Calculated properties

wurtzite ZnS containing 25 at.% calcium relative to total cations, zero stress, one Zn36Ca12S48 special quasirandom structure (SQS), single-domain by r2SCAN+rVV10 (remark: not checked against measurements) -> piezoelectric constant d33,f of a clamped film (along c) 8.73 pm/V